Calculated properties

| formula | symmetry | theory | result |
|---|---|---|---|
| Cs2CaO2 | #164 | PBEsol | elastic modulus C13 3.96 GPa; elastic modulus C33 16.65 GPa; elastic modulus C44 1.71 GPa; polycrystalline Poisson's ratio ν (Hill average) 0.299 |
| TaCoRh2 | #123 | HSE06 | elastic modulus C13 209.7 GPa; elastic modulus C33 469.4 GPa; elastic modulus C44 198.2 GPa; polycrystalline Poisson's ratio ν (Hill average) 0.256; v_L (polycrystal) 6.082 km/s; polycrystalline transverse sound velocity 3.482 km/s |
| YAgSe2 | P-3m1 | LDA | elastic modulus C13 54.32 GPa; elastic modulus C33 133.2 GPa; elastic modulus C44 21.33 GPa; polycrystalline Poisson's ratio ν (Hill average) 0.340; v_L (polycrystal) 4.144 km/s; polycrystalline transverse sound velocity 2.039 km/s |
| Ba3Se2Te | P-3m1 | LDA | elastic modulus C13 31.19 GPa; elastic modulus C33 59.56 GPa; elastic modulus C44 33.65 GPa; polycrystalline Poisson's ratio ν (Hill average) 0.265; v_L (polycrystal) 3.650 km/s; polycrystalline transverse sound velocity 2.064 km/s |
| Ba3STe2 | #164 | r2SCAN | elastic modulus C13 25.21 GPa; elastic modulus C33 52.84 GPa; elastic modulus C44 27.53 GPa; polycrystalline Poisson's ratio ν (Hill average) 0.258; v_L (polycrystal) 3.553 km/s; polycrystalline transverse sound velocity 2.028 km/s |
| ordered Ca0.5Sr0.5F | #166 | PBEsol | elastic modulus C13 27.43 GPa; elastic modulus C33 77.10 GPa; elastic modulus C44 20.16 GPa; polycrystalline Poisson's ratio ν (Hill average) 0.308; v_L (polycrystal) 4.650 km/s; polycrystalline transverse sound velocity 2.449 km/s |
| Zr5Cr | #123 | PBEsol | elastic modulus C13 83.84 GPa; elastic modulus C33 128.5 GPa; elastic modulus C44 37.23 GPa; largest local magnetic moment (spin contribution) 1.139 μB; polycrystalline Poisson's ratio ν (Hill average) 0.361; v_L (polycrystal) 4.592 km/s |
| caesium dichlorobromide | #166 | PBEsol | elastic modulus C13 3.39 GPa; elastic modulus C33 37.83 GPa; elastic modulus C44 4.59 GPa; polycrystalline Poisson's ratio ν (Hill average) 0.281; v_L (polycrystal) 2.419 km/s; polycrystalline transverse sound velocity 1.335 km/s |
| ordered Cd0.4Zn0.6Te | #119 | PBEsol | elastic modulus C13 38.38 GPa; elastic modulus C33 63.82 GPa; elastic modulus C44 25.57 GPa; polycrystalline Poisson's ratio ν (Hill average) 0.319; v_L (polycrystal) 3.519 km/s; polycrystalline transverse sound velocity 1.815 km/s |
| BaPdZnGa | #160 | PBEsol | elastic modulus C13 24.14 GPa; elastic modulus C33 74.53 GPa; elastic modulus C44 10.41 GPa; Drude plasma energy ħω_p averaged over directions 4.727 eV; free-carrier plasma energy in the ab plane 5.507 eV; directionally averaged resistivity–mean free path product 15.61 10⁻¹⁶ Ω m² |
| ZrVSe2Te2 | #156 | rVV10 | elastic modulus C13 16.17 GPa; elastic modulus C33 42.95 GPa; elastic modulus C44 13.34 GPa; largest local magnetic moment (spin contribution) 1.363 μB; polycrystalline Poisson's ratio ν (Hill average) 0.298 |
| MgCd2ZnSe4 | #160 | PBEsol | elastic modulus C13 36.57 GPa; elastic modulus C33 88.70 GPa; elastic modulus C44 14.56 GPa; polycrystalline Poisson's ratio ν (Hill average) 0.354; v_L (polycrystal) 3.887 km/s; polycrystalline transverse sound velocity 1.849 km/s |
| ordered In0.375Ga0.625P | #156 | PBEsol | elastic modulus C13 37.20 GPa; elastic modulus C33 167.4 GPa; elastic modulus C44 33.71 GPa; polycrystalline Poisson's ratio ν (Hill average) 0.267; theoretical Vickers hardness (H_v, empirical model) 6.294 GPa; v_L (polycrystal) 5.443 km/s |
| Li2SnI6 | #148 | rVV10 | elastic modulus C13 9.57 GPa; elastic modulus C33 26.96 GPa; elastic modulus C44 5.92 GPa; polycrystalline Poisson's ratio ν (Hill average) 0.293 |
| Co2AlSi | P4/mmm | HSE06 | elastic modulus C13 143.0 GPa; elastic modulus C33 334.8 GPa; elastic modulus C44 131.7 GPa; largest local magnetic moment (spin contribution) 0.928 μB; polycrystalline Poisson's ratio ν (Hill average) 0.261; v_L (polycrystal) 7.429 km/s |
| CaYSe2 | #166 | PBEsol | elastic modulus C13 49.19 GPa; elastic modulus C33 104.5 GPa; elastic modulus C44 58.60 GPa; Drude plasma energy ħω_p averaged over directions 4.524 eV; free-carrier plasma energy in the ab plane 4.863 eV; c-axis Drude plasma frequency 3.757 eV |